DFT results

formula & space group & case & functional & result & experiment \\
\hline
Ba$_2$MgO$_3$ & C2/c, monoclinic & - & G0W0@r²SCAN & theoretical G0W0 band gap 5.76 eV & - \\
GdPaO$_4$ & I4$_1$/amd, tetragonal & - & DFT (r2SCAN) & modulus of rigidity (G) 83 GPa; Young's modulus 221 GPa & - \\
potassium metagallate & I$\bar{4}$2d, tetragonal & - & rev-vdW-DF2 & D$_{calc}$ 3.85 g/cm³; ΔE vs. competing phases -124 meV per atom & KGaO2 (Pbca): density 3.78 g/cm³ \\
IrCu & P4/nmm, tetragonal & - & DFT (r2SCAN) & cell volume per atom 12.9 Å3/atom & - \\
TaNb & P42/mmc & (212) surface & DFT (r2SCAN) & surface energy per unit area 2.55 J m⁻² & - \\
CuAl$_4$P$_7$ & I4$_1$/a, tetragonal & - & a learned potential, on slabs that it relaxed and DFT didn't & ⟨γ⟩_Wulff (MLIP-relaxed slabs, not DFT-relaxed) 0.94 J m⁻²; fractional contribution of the dominant facet family to the Wulff surface area, using MLFF-relaxed rather than DFT-relaxed slabs 53 %; flatness of the equilibrium crystal shape from slabs relaxed with a machine-learning potential rather than DFT 1.15; equilibrium morphology elongation (slabs optimised with an ML potential, not with DFT) 1; sphericity Ψ of the Wulff construction from slabs optimized with a machine-learned interatomic potential and not with DFT 0.94 & - \\
cadmium orthosilicate(010) surface & Pnma, orthorhombic & - & DFT (r2SCAN) & surface energy per unit area 0.86 J m⁻² & - \\
Cu$_{12}$Ga$_5$Al$_7$S$_{24}$ & P1, triclinic & - & DFT (r2SCAN) & E$_{form}$ -0.86 eV/atom & - \\